Calculated properties

rev-vdW-DF2 gives O/Al3Ta(110) (Al-terminated surface) (the most weakly bound atom of an adsorbed layer of 4.3 O atoms/nm² (3 per cell), with the others left on the surface, most stable site) a lowest of the three O normal-mode frequencies in a rigid host of 373 1/cm, an intermediate frequency among the three frozen-host vibrational modes of the oxygen atom of 510 1/cm and an O vibrational frequency (highest of three modes, frozen lattice) of 568 1/cm.
rev-vdW-DF2 predicts that subsurface interstitial O under the Rh(110) surface (1.6 O atoms/nm², most stable site 2.15 to 4.3 Å deep) has a lowest of the three O normal-mode frequencies in a rigid host of 576 1/cm, an intermediate frequency among the three frozen-host vibrational modes of the oxygen atom of 587 1/cm and an O vibrational frequency (highest of three modes, frozen lattice) of 616 1/cm.
rev-vdW-DF2 gives the TS for inward diffusion of O at Pd(111) (1.7 O atoms/nm², between its most stable site up to 2.15 Å deep and that 2.15 to 4.3 Å deep) a smaller of the two oxygen normal-mode frequencies transverse to the reaction path with the host immobilized of 615 1/cm and an O vibrational frequency (higher of two transverse modes, frozen lattice) of 616 1/cm.